Simulation summary

compound  case  functional  remark  result
one In atom on free-standing monolayer 1H-MoS2 with a vacancy of one Mo and three of its S neighbours (cut from the upper face)  where it lands from below  r2SCAN+rVV10  -  Bader charge of In 0.58 e; Hirshfeld atomic spin moment, In 0.07 μB; total magnetization 1 μB; nearest-neighbor In–S distance 3.00 Å; nearest-neighbor In–Mo distance 3.40 Å
B on an interstitial site at the (211) twin boundary in C11b-structured MoSi$_2$  one solute per 0.85 nm² of boundary area  PBEsol  not checked against measurements  Rice-Wang ΔW$_{sep}$ per solute, no solute migration to a better surface site after cleavage (< 0 embrittling) -0.19 eV
amorphous In-Zn oxide (In:Zn = 1:3)  Zn atom (bonded to 4 O at 1.94 to 2.00 Å), defect-free, quenched sample 3  r2SCAN  such values missed their lab check; a learned potential made the glass  ⁶⁷Zn C_Q 17.0 MHz; quadrupolar asymmetry parameter η$_Q$ 0.26
gadolinium-doped wurtzite AlN (4.17% of cation sites)  cell and ions relaxed to zero stress, single Al$_{46}$Gd$_2$N$_{48}$ SQS cell  r2SCAN  not checked against measurements  lattice parameter a 3.138 Å; unit-cell edge c 5.017 Å
gas-phase dissociation SiF4(py)⁺ (in loosely held pieces) → SiF3(py)⁺ + F  py: pyridine  ωB97M-V//ωB97X-D3(BJ)  not checked against measurements  0 K dissociation energy 2.07 eV
low-density amorphous InGaZnO$_4$ (4.75 g/cm³)  O atom (bonded to 1 In, 1 Ga and 1 Zn; 2.84 Å from the defect) at an O vacancy (charge +2; the missing O was bonded to 2 In and 1 Ga; nearest metals In at 1.9 Å, In at 2.5 Å, Ga at 2.7 Å, Ga at 3.4 Å and In at 3.8 Å)  HSE06 on r2SCAN geometries  such values missed their lab check; a learned potential made the glass  ¹⁷O C_Q 6.60 MHz
osbornite (titanium nitride)  (111) single crystal, in-plane transport perpendicular to [10$\bar{1}$], fully diffuse surface scattering (p = 0)  r2SCAN + a Boltzmann size-effect model  not checked against measurements; its bulk resistivity comes from a calculation that missed its lab check  resistivity at 295 K for a film thickness of 5 nm 23.4 micro-ohm cm; resistivity at 295 K for a film thickness of 10 nm 19.6 micro-ohm cm; resistivity at 295 K for a film thickness of 20 nm 17.9 micro-ohm cm
gas-phase dissociative electron attachment e⁻ + C3F8 → i-C3F7⁻ + F  parent molecule: octafluoropropane  PBE0-D3(BJ)//ωB97X-D3(BJ)  not checked against measurements  thermochemical threshold E$_{th}$(0 K) 2.46 eV
substrate-free ZrO$_2$ film with a thickness of 8 cation layers, cut parallel to the (101) plane of the polar Pca21 crystal  after in-plane cell relaxation, using pre-relaxation areas, no surface passivation, c as polar axis, P+ and P− faces as cut  r2SCAN+rVV10  not checked against measurements; the film left that phase as it relaxed, and what it became depends on the search  effective coordination number in cation layer 1, counted from the positively polarized surface 4.9; effective coordination number in cation layer 2, counted from the positively polarized surface 6.3; effective coordination number in cation layer 3, counted from the positively polarized surface 6.4; effective coordination number in cation layer 4, counted from the positively polarized surface 6.6; effective coordination number in cation layer 5, counted from the positively polarized surface 6.0; effective coordination number in cation layer 6, counted from the positively polarized surface 7.1
the gas-phase dissociation SnMe(OH)2⁺ → SnMe(OH)⁺ + OH  -  ωB97M-V//ωB97X-D3(BJ)  not checked against measurements  0 K dissociation energy 3.42 eV
B4 zinc oxide  bismuth substitutional on zinc (BiZn), charge +1, atom: Zn with 4 O at 1.94 to 2.00 Å, 3.3 Å from the defect  r2SCAN ΔSCF  such values missed their lab check, which had only other elements  Zn 2p binding energy shift with respect to the pristine bulk 0.50 eV; initial-state Zn 2p binding-energy shift with respect to the pristine crystal 0.57 eV; screening contribution to the Zn 2p binding-energy shift with respect to the pristine crystal -0.07 eV
(110) surface of molybdenum with a 2×1 superstructure of oxygen in threefold hollows at half-monolayer coverage  O atom (bonded to C, and to 2 Mo of the surface) of intact adsorbed tricarbonyl(2,3-dimethylbutadiene)ruthenium, surface coverage 0.89 nm⁻²  r2SCAN ΔSCF on r2SCAN+rVV10 geometries  not checked against measurements; at best metastable, as a reacted form is lower  O 1s binding energy shift vs. C-bonded O in gaseous Ru(dmbd)(CO)$_3$ after adding the work function of the surface without the adsorbate -2.81 eV; initial-state part of the O 1s shift (relative to O bonded to C in gaseous Ru(dmbd)(CO)3, after adding the adsorbate-free surface's work function) 0.21 eV; final-state (screening) part of the O 1s shift (relative to O bonded to C in gaseous Ru(dmbd)(CO)3, after adding the adsorbate-free surface's work function) -3.02 eV